Computed values

* AB-type thermal ALD of HfSi (A = HfCl₄, B = SiH₃N(CH₃)₂) on Si-terminated HfSi(210) (lattice constants b < c < a), doses: 10 Pa for 2 s then 100 Pa for 10 s, with 5 s purges: a mean-field microkinetic model on optB88-vdW//rev-vdW-DF2 (worse than guessing on published processes) (remark: this model missed its lab check; saturation is unsure, as dense layers rebuild the surface; no growth of HfSi, with solid SiC favoured; that may be false, as this functional puts deposition too far uphill) net Hf GPC at 300 °C 0.00 atoms/nm², net Si GPC at 300 °C 0.00 atoms/nm², net Hf GPC at 400 °C 0.00 atoms/nm², net Si GPC at 400 °C 0.00 atoms/nm²